## a-SiO<sub>2</sub> with a surface OH coverage of 4.1 per nm², reaction O-H* + Ru(chd)(CO)3 → O-Ru(CO)3(chd·H)* (Ru(chd)(CO)3 = tricarbonyl(1,3-cyclohexadiene)ruthenium) at a full inhibitor layer of trimethoxy(propyl)silane (bound by Si(nPr)(OMe)3 + H* → SiC5H13O2* + CH4O; 2.8 per nm²), 1.45 nm² cell, gas at 10 Pa
transition-state theory on optB88-vdW//r2SCAN+rVV10 results
remark: not checked against measurements; from a constrained structure, not a true saddle; one patch of a glass that a learned potential made; the final products' energy is unknown; the slab has a lower form; with estimated vibrations
log10 of the net rate per site in s⁻¹, ignoring competing reactions (150 °C): -63.1
log10 of the net rate per site in s⁻¹, ignoring competing reactions (250 °C): -51.4
log10 of the net rate per site in s⁻¹, ignoring competing reactions (350 °C): -43.4

## bare Ru(0001), reaction [C6H17N2Si]* + HfCpCl3 → Cl* + [C6H17N2Si]Hf(C5H5)Cl2* (HfCpCl3 = trichloro(cyclopentadienyl)hafnium) at a full inhibitor layer of bis(dimethylamino)dimethylsilane (bound by SiMe2(NMe2)2 → SiC6H17N2* + ½ H2; 1.9 per nm²), 1.57 nm² cell, gas at 10 Pa
transition-state theory on rev-vdW-DF2//r2SCAN+rVV10 results
remark: not checked against measurements; from a constrained structure, not a true saddle; the product can fall back, so it assumes a further step that takes 1 s; with estimated vibrations
log10 of the net rate per site in s⁻¹, ignoring competing reactions (150 °C): -11.9
log10 of the net rate per site in s⁻¹, ignoring competing reactions (250 °C): -12.4
log10 of the net rate per site in s⁻¹, ignoring competing reactions (350 °C): -12.7

## amorphous Si<sub>3</sub>N<sub>4</sub> film surface with NH<sub>2</sub> and NH site densities of 4.3 and 4.3 nm⁻², respectively, reaction [C2H3O2]* + HfCp2Me2 → Me* + [C2H3O2]Hf(C5H5)2Me (HfCp2Me2 = bis(cyclopentadienyl)dimethylhafnium) at a full inhibitor layer of acetic acid (bound by AcOH + NH2* → C2H3O2* + NH3; 4.3 per nm²), 1.16 nm² cell, gas at 10 Pa
transition-state theory on ωB97M-V//r2SCAN+rVV10 results
remark: not checked against measurements; from a constrained structure, not a true saddle; its edge-sharing tetrahedra may be unusually reactive; one patch of a glass that a learned potential made; other bonds change too; the slab has a lower form; the true top may be higher; with estimated vibrations
log10 of the net rate per site in s⁻¹, ignoring competing reactions (150 °C): -23.5
log10 of the net rate per site in s⁻¹, ignoring competing reactions (250 °C): -19.6
log10 of the net rate per site in s⁻¹, ignoring competing reactions (350 °C): -16.9

## OH-covered Cu<sub>2</sub>O(100) (5.6 bridging OH per nm²), a model for native Cu oxide, reaction O-H* + Si(nPr)(OMe)3 → O-Si(nPr)(OMe)2* + MeOH (Si(nPr)(OMe)3 = trimethoxy(propyl)silane), 1.43 nm² cell, gas at 10 Pa
transition-state theory on rev-vdW-DF2//r2SCAN+rVV10 results
remark: this method missed its lab check on sticking probabilities
log10 of the net rate per site in s⁻¹, ignoring competing reactions (150 °C): -7.2
log10 of the net rate per site in s⁻¹, ignoring competing reactions (250 °C): -6.7
log10 of the net rate per site in s⁻¹, ignoring competing reactions (350 °C): -6.4
log10 of the net rate per site in s⁻¹, ignoring competing reactions (450 °C): -6.1

## clean TiN (100) facet, reaction [C4H9S]* + Ru(PhEt)(Et-chd) → [C4H9S]Ru(PhEt)* + Et-chd (Ru(PhEt)(Et-chd) = (1-ethyl-1,4-cyclohexadiene)(ethylbenzene)ruthenium) at a full inhibitor layer of butanethiol (bound by BuSH → C4H9S* + ½ H2; 5.6 per nm²), 1.78 nm² cell, gas at 10 Pa
transition-state theory on rev-vdW-DF2//r2SCAN+rVV10 results
remark: not checked against measurements; from a constrained structure, not a true saddle; its electronic state is in doubt; the final products' energy is unknown; the reference layer relaxed to a lower form; with estimated vibrations
log10 of the net rate per site in s⁻¹, ignoring competing reactions (150 °C): -78.5
log10 of the net rate per site in s⁻¹, ignoring competing reactions (250 °C): -63.7
log10 of the net rate per site in s⁻¹, ignoring competing reactions (350 °C): -53.7

## amorphous TiO2 with 4.1 OH per nm², reaction O-H* + MoCl5 → O-MoCl4* + HCl at a full inhibitor layer of acetylacetone (enol) (bound by Hacac + OH* → C5H7O2* + H2O; 2.0 per nm²), less one molecule per cell,, 1.46 nm² cell, gas at 10 Pa
transition-state theory on optB88-vdW//r2SCAN+rVV10 results
remark: not checked against measurements; one patch of a glass that a learned potential made; with estimated vibrations
log10 of the net rate per site in s⁻¹, ignoring competing reactions (250 °C): 4.1
log10 of the net rate per site in s⁻¹, ignoring competing reactions (400 °C): 4.1
log10 of the net rate per site in s⁻¹, ignoring competing reactions (550 °C): 4.0

## clean (111) surface of platinum, reaction Ru(tmm)(CO)3 → Ru(tmm)(CO)2* + CO* (Ru(tmm)(CO)3 = tricarbonyl(trimethylenemethane)ruthenium) at a full inhibitor layer of bis(dimethylamino)dimethylsilane (bound by SiMe2(NMe2)2 → SiC6H17N2* + ½ H2; 1.2 per nm²), less one molecule per cell,, 1.67 nm² cell, gas at 10 Pa
transition-state theory on optB88-vdW//r2SCAN+rVV10 results
remark: not checked against measurements; the product can fall back, so it assumes a further step that takes 1 s; with estimated vibrations
log10 of the net rate per site in s⁻¹, ignoring competing reactions (150 °C): 2.5
log10 of the net rate per site in s⁻¹, ignoring competing reactions (250 °C): 2.3
log10 of the net rate per site in s⁻¹, ignoring competing reactions (350 °C): 2.2

## clean (110) surface of tungsten, reaction [C7H7N]H* + HfCl4 → [C7H7N]HfCl3* + HCl at a full inhibitor layer of p-toluidine (bound by toluidine → C7H8N* + ½ H2; 2.0 per nm²), 1.48 nm² cell, gas at 10 Pa
transition-state theory on r2SCAN+rVV10 results
remark: not checked against measurements; with estimated vibrations
log10 of the net rate per site in s⁻¹, ignoring competing reactions (150 °C): -9.1
log10 of the net rate per site in s⁻¹, ignoring competing reactions (250 °C): -6.2
log10 of the net rate per site in s⁻¹, ignoring competing reactions (350 °C): -5.4

## a-Al<sub>2</sub>O<sub>3</sub> with a surface OH coverage of 7.2 per nm², reaction O-H* + MoOCl4 → O-MoOCl3* + HCl, 1.11 nm² cell, gas at 10 Pa
transition-state theory on rev-vdW-DF2//r2SCAN+rVV10 results
remark: this method missed its lab check on sticking probabilities; includes a surface proton's move; one patch of a glass that a learned potential made; other bonds change too; the slab has a lower form
log10 of the net rate per site in s⁻¹, ignoring competing reactions (150 °C): 4.2
log10 of the net rate per site in s⁻¹, ignoring competing reactions (250 °C): 4.2
log10 of the net rate per site in s⁻¹, ignoring competing reactions (350 °C): 4.1
log10 of the net rate per site in s⁻¹, ignoring competing reactions (450 °C): 4.1

## wurtzite CoO(0001) with 5.7 bridging OH per nm² (a model of native cobalt oxide), reaction H2 → H* + H*, 1.40 nm² cell, gas at 10 Pa
transition-state theory on rev-vdW-DF2//r2SCAN+rVV10 results
remark: r2SCAN+rVV10 missed its lab check on barriers; the product can fall back, so it assumes a further step that takes 1 s; this method nearly closes the oxide's gap; with estimated vibrations
log10 of the net rate per site in s⁻¹, ignoring competing reactions (150 °C): -8.4
log10 of the net rate per site in s⁻¹, ignoring competing reactions (250 °C): -8.7
log10 of the net rate per site in s⁻¹, ignoring competing reactions (350 °C): -9.0
log10 of the net rate per site in s⁻¹, ignoring competing reactions (450 °C): -9.1

## amorphous HfO2 with 6.7 OH per nm², reaction O-H* + HfCp(NMe2)3 → O-Hf(C5H5)(NMe2)2* + HNMe2 (HfCp(NMe2)3 = (cyclopentadienyl)tris(dimethylamido)hafnium) at a full inhibitor layer of trimethoxy(propyl)silane (bound by Si(nPr)(OMe)3 + H* → SiC5H13O2* + CH4O; 2.5 per nm²), 1.19 nm² cell, gas at 10 Pa
transition-state theory on optB88-vdW//r2SCAN+rVV10 results
remark: not checked against measurements; from a constrained structure, not a true saddle; one patch of a glass that a learned potential made; the final products' energy is unknown; with estimated vibrations
log10 of the net rate per site in s⁻¹, ignoring competing reactions (150 °C): -46.2
log10 of the net rate per site in s⁻¹, ignoring competing reactions (250 °C): -38.8
log10 of the net rate per site in s⁻¹, ignoring competing reactions (350 °C): -33.7

## Mo native oxide, modeled as a-MoO<sub>3</sub> with 4.1 OH/nm², reaction O-[C6H11]* + HfCl4 → O-HfCl3* + [C6H11]Cl at a full inhibitor layer of 3-hexyne (bound by hexyne + H* → C6H11*; 2.7 per nm²), less one molecule per cell,, 1.46 nm² cell, gas at 10 Pa
transition-state theory on rev-vdW-DF2//r2SCAN+rVV10 results
remark: not checked against measurements; a structure isn't fully relaxed; from a constrained structure, not a true saddle; one patch of a glass that a learned potential made; with estimated vibrations
log10 of the net rate per site in s⁻¹, ignoring competing reactions (150 °C): -13.9
log10 of the net rate per site in s⁻¹, ignoring competing reactions (250 °C): -11.4
log10 of the net rate per site in s⁻¹, ignoring competing reactions (350 °C): -9.7

## clean (110) surface of molybdenum, reaction Mo(cht)(CO)3 → Mo(cht)(CO)2* + CO* (Mo(cht)(CO)3 = tricarbonyl(cycloheptatriene)molybdenum) at a full inhibitor layer of pyridine (bound by pyridine → C5H4N* + ½ H2; 4.6 per nm²), 1.54 nm² cell, gas at 10 Pa
transition-state theory on rev-vdW-DF2//r2SCAN+rVV10 results
remark: not checked against measurements; a spectator ligand has slipped on or left its metal; from a constrained structure, not a true saddle; the inhibitors move aside, over an unknown barrier; the top may be a constrained point on the way into the layer; with estimated vibrations
log10 of the net rate per site in s⁻¹, ignoring competing reactions (150 °C): -35.7
log10 of the net rate per site in s⁻¹, ignoring competing reactions (250 °C): -29.5
log10 of the net rate per site in s⁻¹, ignoring competing reactions (350 °C): -25.3

## hydroxylated monoclinic ZrO2(-111), with 4.5 bridging OH per nm², reaction O-H* + Ru(tmm)(CO)3 → O-Ru(CO)3(tmm·H)* (Ru(tmm)(CO)3 = tricarbonyl(trimethylenemethane)ruthenium) at a full inhibitor layer of 3-hexyne (bound by hexyne + H* → C6H11*; 3.0 per nm²), 1.33 nm² cell, gas at 10 Pa
transition-state theory on rev-vdW-DF2//r2SCAN+rVV10 results
remark: not checked against measurements; a higher saddle may lie on the way; the product can fall back, so it assumes a further step that takes 1 s; with estimated vibrations
log10 of the net rate per site in s⁻¹, ignoring competing reactions (150 °C): -44.4
log10 of the net rate per site in s⁻¹, ignoring competing reactions (250 °C): -38.5
log10 of the net rate per site in s⁻¹, ignoring competing reactions (350 °C): -34.5

## clean (111) surface of copper, reaction Hf(NEtMe)4 → C12H31HfN4* + H* (by C-H scission; Hf(NEtMe)4 = tetrakis(ethylmethylamido)hafnium) at a full inhibitor layer of 3-hexyne (bound by hexyne → C6H9* + ½ H2; 2.7 per nm²), 1.48 nm² cell, gas at 10 Pa
transition-state theory on r2SCAN+rVV10 results
remark: not checked against measurements; a product has no bond to the surface, and might desorb; an unconfirmed saddle; assumes that the H is carried off; the inhibitors move aside, over an unknown barrier; with estimated vibrations
log10 of the net rate per site in s⁻¹, ignoring competing reactions (150 °C): -12.4
log10 of the net rate per site in s⁻¹, ignoring competing reactions (250 °C): -10.9
log10 of the net rate per site in s⁻¹, ignoring competing reactions (350 °C): -9.8